We ran r2SCAN+rVV10 on wurtzite GeSi (P63mc) and found that its calculated E_g^dir is 0.80 eV.
When gold tantalum telluride (Au3TaTe4) (P-43m) (temperature: 300) is calculated with Boltzmann equation in PBEsol, the average lattice thermal conductivity at 300 K from the Boltzmann transport equation (PBEsol) is 2.23 W/m-K, the PBEsol Boltzmann-transport lattice thermal conductivity κ_l along the lowest-κ direction at 300 K is 2.23 W/m-K, the κ_L,max/κ_L,min at 300 K from the PBEsol phonon BTE is 1.00, the mean frequency-normalised phonon broadening at 300 K from Boltzmann transport with the PBEsol functional is 2.38 % and the coherence fraction κ_C/κ_L at 300 K (PBEsol, BTE) is 2.24 %.
We ran hybrid DFT (HSE06) on ordered Hf0.25Ti0.75O2 (P2) and found that its formation enthalpy is -3.3 eV per atom.
We ran DFT (r2SCAN) on CaLaAgSeS2 (103) (Imm2) and found that its surface energy is 0.4 J/m2.
We ran r2SCAN+rVV10 on Zn4P2Te (Fd-3m) and found that its density ρ is 5.16 g/cm³, its E_hull (compound itself excluded from the hull) is 83 meV per atom and its cohesive energy per atom is 2.59 eV per atom.
When Ba7Bi8O24 (R32) is calculated with r2SCAN+rVV10, the polarization contrast in reflectance at 633 nm is 0 points, the imaginary part of the interband dielectric function averaged over 800–2500 nm is 1.1, the mean absorption cross section per unit volume of a small sphere in water at wavelengths from 700 to 1350 nm is 37.1 μm² per μm³ and the mean absorption cross section per unit volume of a small sphere in water at wavelengths from 400 to 700 nm is 7.4 μm² per μm³.
When galaxite (MnAl2O4) (temperature: 300, grain: 20) is calculated with Boltzmann equation in r2SCAN+U, the average frequency-normalised phonon broadening at 300 K from r2SCAN+U Boltzmann transport calculations is 1.09 % and the off-diagonal share of the phonon thermal conductivity at 300 K in an r2SCAN+U BTE calculation is 3.64 %.
When pyrite-type NiAs2 is calculated with DFT (r2SCAN), the magnetization M is 0.0 μB per atom.
We ran DFT (r2SCAN) on thallium manganese oxide (TlMnO2) (P-1) and found that its V/N is 18 Å³ per atom.
When zirconium tantalum boride (Zr2TaB6) (P6/mmm) (spin-orbit: if heavy) is calculated with the Boltzmann equation for a metal (r2SCAN, scaled by Ziman's formula, with PBEsol's spin-orbit correction), the electrical resistivity due to phonon scattering at 77 K in the Ziman approximation, using r2SCAN with any correction for spin-orbit interaction is 0.50 μΩ-cm.
When cadmium iridium oxide (CdIr3O8) (Cmmm) is calculated with DFT (r2SCAN) (remark: the magnetic order is undecided), the magnetization M is 0.0 μB per atom.
We ran AMSET without the carriers' screening of phonons (r2SCAN's bands fitted to HSE06's, with spin-orbit coupling) on BiGaGe2Te6 (R3) (temperature: 600, bands: hse06, carriers: holes, doping: 19) and found that its p-type carrier mobility at 600 K computed with AMSET is 22 cm²/Vs, its AMSET-calculated p-type mobility at 600 K along the axis with the second-highest mobility is 29 cm²/Vs, its fraction of hole scattering due to polar phonons in the pure crystal at 600 K is 89 %, its polar optical phonon scattering rate of holes in the pure crystal at 600 K is 99.0 per ps, its AMSET-calculated mobility at 600 K for a hole concentration of 10¹⁹ cm⁻³ is 18 cm²/Vs and its hole conductivity σ_p from AMSET (10¹⁹ holes/cm³, 600 K) is 29 S/cm.
We ran BSE on r2SCAN on BeRuNOF5 (P-1) and found that its linear dichroism at the O 1s absorption edge is 10.28 Mb and its BSE core-exciton binding energy of the first O K-edge peak is 5.3 eV.
We ran DFT (r2SCAN) on mercury niobium sulfide (HgNb6S8) (P-3) and found that its magnetization M is 0.0 μB per atom.
We ran strained cells' stresses (r2SCAN+rVV10) on As2S3 (P6_3) (temperature: 600, bands: hse06, carriers: electrons, doping: 21) and found that its AMSET input longitudinal modulus is 32 GPa.
When lithium nickel oxide (LiNi3O4) (Pm-3m) is calculated with DFT (r2SCAN), the incompressibility is 207 GPa.